DFT results

At the ωB97M-V/SMD//B3LYP-D4 with no outer waters level, aqueous [In(C2H8N2)3]³⁺ (octahedral, singlet, ligand bound by 6 amine N; ligand, in any protonation state: ethylenediamine) shows a q$_{IAO}$(In) of 1.45 e, a mean intrinsic atomic orbital charge per ethylenediamine ligand of 0.52 e and a most positive H atomic charge (IAO) of 0.344 e.